Calculations on the band of the Si-O stretch of O bonded to Hf and Si (mixed with the Hf-O stretch of O bonded to Hf and Si; one mode per cell) at the reacting site after the step O-HfCl3* + H2 → O-HfHCl2* + HCl (earlier: HfCl4 binds at O-H and loses Cl as HCl) on α-cristobalite SiO<sub>2</sub>(101) with a single-silanol density of 4.9 nm⁻² (1.6 nm² surface cell) with HSE06-D3(BJ) (remark: not checked against measurements; the product may have lower forms) yield an IR intensity per cell with the field normal to the surface of 270 km/mol.
With rev-vdW-DF2, we obtain for the band of the symmetric C-H stretch of CH3 bonded to Si (3 modes per cell) at the reacting site after the step S-H* + SiMe3(NMe2) → S-SiMe3* + HNMe2 on Ge(100)-(2×1) with 0.5 ML SH and 0.5 ML H (one of each on every dimer, SH all on one side of the row) (1.3 nm² surface cell) (remark: the product may have lower forms) an intensity-weighted mean harmonic frequency of 2932 cm-1.
With HSE06 ΔSCF on r2SCAN+rVV10 geometries, we obtain for a C atom (bonded to 3 H and C; 1.6 Å above the adsorbate-free surface's top heavy atom) of intact adsorbed acetylacetone (enol) on hydroxylated α-Al2O3(1-102), with 4.1 terminal OH and 4.1 bridging OH per nm² (coverage 0.82 per nm²) (remark: not checked against measurements; at best metastable, as a reacted form is lower) a C 1s CLS (zero at C attached to 3 H and C in gas-phase acacH, with a heavy-atom bond length of 1.49 Å) of -1.00 eV.
Calculations on the gas-phase protolysis Ta(CH3O)3(NH2)2 + NH3 → Ta(CH3O)2(NH2)3 + CH3OH with r2SCAN-D4//ωB97X-D3(BJ) (remark: the same calculation in ωB97M-V missed its lab check on activation energies; the saddle lies below the separated products) yield an activation enthalpy ΔH‡ at 298 K for the singlet pathway from isolated reactants of 29.0 kJ/mol.